Formula  Symmetry  System  Functional  Result
AuRhSe2  P63/mmc  +2.25% shear strain between [0001] and [11-20]  LC-ωPBE  calculated lowest direct band-gap energy E_dir 6.126 eV; strain energy per atom 0.521 meV atom⁻¹; tangential stress 0.345 GPa
VCrIr₁₀  Imm2  -  DFT-r2SCAN  volumetric mass density 20.12 g/cm^3; mean nearest-neighbour distance 2.667 angstrom; cell parameter a 8.178 angstrom; b-axis lattice constant 8.656 angstrom; unit cell dimension c 4.723 angstrom; average of the 12 shortest interatomic distances from the Cr site 2.694 angstrom
CoRu₂Al₂  Imm2  -  PET-OMat-S (machine-learned potential)  cell volume per atom 13.3 Å^3/atom
Bi₂SO₅  Cm  at 5 GPa  HLE17  calculated lowest direct band-gap energy E_dir 3.792 eV